First-principles data

Within PBEsol on HSE06 geometries, a regular Si-Si bond with added 2 H (charge 0; 1.0 Å into the Si from the interface; nearest its centre are Si at 0.7 Å, H at 0.8 Å and O at 2.0 Å) in a stack of Si4O5N2 on Si(001) (remark: atoms' shifts narrowly missed their lab check; one small model of the interface; a bond of the stack has broken) is found to have an initial-state Si 2p core-electron binding energy shift (ΔCEBE) induced by the defect on one atom lying 3.3 Å from its centre, the higher in value of 2 classes at that radius of 0.08 eV, a defect-induced initial-state O 1s core-level shift for one atom 3.4 Å from the defect center of -0.09 eV, a defect-induced initial-state Si 2p core-level shift for one atom 3.5 Å from the defect center of -0.01 eV, a defect-induced initial-state Si 2p core-level shift for one atom 3.7 Å from the defect center of -0.05 eV, a defect-induced initial-state O 1s core-level shift for one atom 3.8 Å from the defect center of 0.00 eV and a defect-induced initial-state Si 2p core-level shift for one atom 4.4 Å from the defect center of -0.06 eV.
Interstitial H (charge -1; 2.1 Å into the amorphous SiO2 from the interface at the Si face (0001) of 4H-SiC; nearest its centre are H at 0.0 Å, Si at 1.5 Å and H at 1.9 Å) in a stack of nitrided SiO$_{2}$ film on the polar 4H-SiC surfaces was studied in PBEsol on HSE06 geometries (remark: atoms' shifts narrowly missed their lab check; one small model of the interface), where its defect-induced initial-state Si 2p core-level shift for one atom 1.5 Å from the defect center equals -1.73 eV, its defect-induced initial-state O 1s core-level shift for one atom 2.2 Å from the defect center equals -1.80 eV, its defect-induced initial-state C 1s core-level shift for one atom 2.4 Å from the defect center equals -0.66 eV, its defect-induced initial-state N 1s core-level shift for one atom 2.4 Å from the defect center equals -1.64 eV, its defect-induced initial-state O 1s core-level shift for one atom 2.4 Å from the defect center equals -1.31 eV and its defect-induced initial-state O 1s core-level shift for one atom 2.7 Å from the defect center equals -0.50 eV.
An N dangling bond (backed by two Si and one Ga) (charge -1; 1.3 Å into the amorphous Si3N4 from the interface at the Ga face (0001) of GaN; nearest its centre are N at 0.0 Å, Si at 1.7 Å and Si at 1.8 Å) in a stack of Si3N4 on the polar faces of GaN was studied in PBEsol on HSE06 geometries (remark: atoms' shifts narrowly missed their lab check; one small model of the interface), where its defect-induced initial-state Si 2p core-level shift for one atom 3.6 Å from the defect center equals -0.53 eV.
A Si dangling bond (backed by three O) with added Cl (charge 0; 4.6 Å into the amorphous SiO2 from the interface; nearest its centre are Cl at 1.0 Å, Si at 1.0 Å and O at 2.1 Å) in a stack of SiO$_{2}$/Si(110) interface was studied in PBEsol on HSE06 geometries (remark: atoms' shifts narrowly missed their lab check; one small model of the interface), where its defect-induced initial-state Si 2p core-level shift for one atom 1.0 Å from the defect center equals 0.65 eV, its defect-induced initial-state O 1s core-level shift for one atom 2.1 Å from the defect center equals 0.02 eV, its defect-induced O 1s XPS binding energy shift in the initial-state approximation for the one atom of the lower-valued of 2 types located 2.2 Å from the center of the defect equals 0.08 eV, its initial-state O 1s core-electron binding energy shift (ΔCEBE) induced by the defect on one atom lying 2.2 Å from its centre, the higher in value of 2 classes at that radius equals 0.19 eV, its defect-induced initial-state O 1s core-level shift for one atom 3.1 Å from the defect center equals -0.05 eV and its defect-induced initial-state Si 2p core-level shift for one atom 3.1 Å from the defect center equals 0.06 eV.
Within PBEsol on HSE06 geometries, an O vacancy (charge 0; 1.4 Å into the amorphous SiO2 from the interface; nearest its centre are Si at 1.4 Å, Si at 1.4 Å and O at 2.2 Å) in a stack of SiO$_{2}$/GaN(1$\bar{1}$00) (remark: atoms' shifts narrowly missed their lab check; one small model of the interface) is found to have a defect-induced Si 2p XPS binding energy shift in the initial-state approximation for the one atom of the lower-valued of 2 types located 1.4 Å from the center of the defect of -0.09 eV, an initial-state Si 2p core-electron binding energy shift (ΔCEBE) induced by the defect on one atom lying 1.4 Å from its centre, the higher in value of 2 classes at that radius of -0.01 eV, a defect-induced initial-state O 1s core-level shift for one atom 2.2 Å from the defect center of 0.22 eV, a defect-induced initial-state O 1s core-level shift for one atom 2.5 Å from the defect center of 0.00 eV, a defect-induced initial-state N 1s core-level shift for one atom 2.6 Å from the defect center of -0.07 eV and a defect-induced O 1s BE shift without final-state effects (one atom 2.7 Å from the defect center, 3rd highest signed value of the 3 site types there) of -0.15 eV.
A Si dangling bond (backed by two Si and one O) (charge +1; 0.1 Å into the Si from the interface; nearest its centre are Si at 0.0 Å, O at 1.7 Å and O at 1.8 Å) in a stack of Al$_{2}$O$_{3}$/Si(001) interface was studied in PBEsol on HSE06 geometries (remark: atoms' shifts narrowly missed their lab check; one small model of the interface), where its defect-induced initial-state Si 2p core-level shift for one atom 0.0 Å from the defect center equals 2.01 eV, its defect-induced initial-state O 1s core-level shift for one atom 1.7 Å from the defect center equals 1.09 eV, its defect-induced initial-state O 1s core-level shift for one atom 1.8 Å from the defect center equals 2.70 eV, its defect-induced Si 2p XPS binding energy shift in the initial-state approximation for the one atom of the lower-valued of 2 types located 2.4 Å from the center of the defect equals 0.47 eV, its initial-state Si 2p core-electron binding energy shift (ΔCEBE) induced by the defect on one atom lying 2.4 Å from its centre, the higher in value of 2 classes at that radius equals 0.70 eV and its defect-induced initial-state Al 2p core-level shift for one atom 2.7 Å from the defect center equals 1.32 eV.
Within PBEsol on HSE06 geometries, interstitial H (charge -1; 7.4 Å into the Si from the Si/SiO2 interface at the channel's lower face; nearest its centre are H at 0.0 Å, Si at 1.7 Å and Si at 2.4 Å) in a stack of Hf0.5Zr0.5O2/SiO2 on Si(001) (remark: atoms' shifts narrowly missed their lab check; one small model of the interface) is found to have an initial-state contribution to the defect-induced Si 2p binding-energy shift ΔE$_{B}$, averaged over 2 atoms at a distance of 2.9 Å from the defect center of -0.23 eV, a defect-induced initial-state Si 2p core-level shift for one atom 4.2 Å from the defect center of -0.49 eV, a defect-induced initial-state Si 2p core-level shift for one atom 4.3 Å from the defect center of -0.22 eV, an initial-state contribution to the defect-induced Si 2p binding-energy shift ΔE$_{B}$, averaged over 2 atoms 4.4 Å from the defect center (algebraically lower of 2 distinct shifts at that distance) of -0.21 eV, an initial-state Si 2p core-electron binding energy shift (ΔCEBE) induced by the defect on one atom lying 4.4 Å from its centre, the higher in value of 2 classes at that radius of -0.17 eV and a defect-induced initial-state Si 2p core-level shift for one atom 4.5 Å from the defect center of -0.19 eV.
A Si vacancy (charge -2; 2.1 Å into the Si0.5Ge0.5 from the interface; nearest its centre are Si at 1.1 Å, Si at 2.1 Å and Ge at 2.1 Å) in a stack of fully strained Si$_{0.5}$Ge$_{0.5}$ on Si(001) was studied in PBEsol on HSE06 geometries (remark: atoms' shifts narrowly missed their lab check; one small model of the interface), where its defect-induced initial-state Si 2p core-level shift for one atom 1.1 Å from the defect center equals 0.41 eV, its defect-induced initial-state Si 2p core-level shift for one atom 2.1 Å from the defect center equals -0.41 eV, its defect-induced initial-state Ge 2p core-level shift for one atom 2.1 Å from the defect center equals -0.57 eV, its defect-induced initial-state Ge 2p core-level shift for one atom 2.2 Å from the defect center equals -0.64 eV, its defect-induced initial-state Si 2p core-level shift for one atom 3.5 Å from the defect center equals -0.37 eV and its defect-induced initial-state Ge 2p core-level shift for one atom 3.5 Å from the defect center equals -0.59 eV.
Within PBEsol on HSE06 geometries, an N vacancy (charge +3; 4.0 Å into the amorphous Si3N4 from the interface at the N face (000-1) of Al0.25Ga0.75N; nearest its centre are Si at 1.7 Å, N at 1.7 Å and N at 2.1 Å) in a stack of Si$_{3}$N$_{4}$ on the polar planes of Al$_{0.25}$Ga$_{0.75}$N (remark: atoms' shifts narrowly missed their lab check; one small model of the interface) is found to have a defect-induced initial-state Si 2p core-level shift for one atom 1.7 Å from the defect center of 2.01 eV, a defect-induced initial-state N 1s core-level shift for one atom 1.7 Å from the defect center of 1.17 eV, a defect-induced initial-state N 1s core-level shift for one atom 2.1 Å from the defect center of 2.89 eV, a defect-induced initial-state N 1s core-level shift for one atom 2.2 Å from the defect center of 1.66 eV, a defect-induced Si 2p XPS binding energy shift in the initial-state approximation for the one atom of the lower-valued of 2 types located 2.3 Å from the center of the defect of 1.14 eV and an initial-state Si 2p core-electron binding energy shift (ΔCEBE) induced by the defect on one atom lying 2.3 Å from its centre, the higher in value of 2 classes at that radius of 1.22 eV.
A Si dangling bond (backed by two Si and one Ge, a model of the Pb1 centre) (charge -1; 0.7 Å into the Si0.5Ge0.5 from the interface; nearest its centre are Si at 0.0 Å, Si at 2.3 Å and Si at 2.3 Å) in a stack of Si$_{0.5}$Ge$_{0.5}$(001)/SiO$_{2}$ heterostructure with the Si$_{0.5}$Ge$_{0.5}$ epitaxially strained to Si was studied in PBEsol on HSE06 geometries (remark: atoms' shifts narrowly missed their lab check; one small model of the interface; the alloy is an ordered stand-in), where its defect-induced initial-state Si 2p core-level shift for one atom 4.0 Å from the defect center equals -0.31 eV, its defect-induced Ge 2p XPS binding energy shift in the initial-state approximation for the one atom of the lower-valued of 2 types located 4.0 Å from the center of the defect equals -0.38 eV and its initial-state Ge 2p core-electron binding energy shift (ΔCEBE) induced by the defect on one atom lying 4.0 Å from its centre, the higher in value of 2 classes at that radius equals -0.31 eV.
Within PBEsol on HSE06 geometries, an N vacancy with added 2 F (charge 0; spin moment 1 μB; at the interface; nearest its centre are F at 1.2 Å, F at 1.2 Å and Si at 1.9 Å) in a stack of Si$_{3}$N$_{4}$/Si(001) interface (remark: atoms' shifts narrowly missed their lab check; one small model of the interface) is found to have a defect-induced initial-state Si 2p core-level shift for one atom 1.9 Å from the defect center of 0.09 eV, a defect-induced initial-state Si 2p core-level shift for one atom 2.3 Å from the defect center of 0.17 eV, a defect-induced N 1s XPS binding energy shift in the initial-state approximation for the one atom of the lower-valued of 2 types located 2.7 Å from the center of the defect of -0.07 eV, an initial-state N 1s core-electron binding energy shift (ΔCEBE) induced by the defect on one atom lying 2.7 Å from its centre, the higher in value of 2 classes at that radius of 0.13 eV, a defect-induced initial-state Si 2p core-level shift for one atom 2.8 Å from the defect center of -0.51 eV and a defect-induced initial-state N 1s core-level shift for one atom 2.9 Å from the defect center of 0.20 eV.